Computed values

Task: estimate the r2SCAN result for K4AgAuBr10 (P4mm).
Answer: energy of mixing from K2AgBr5 and K2AuBr5 in the I4mm structure -0.825 meV/atom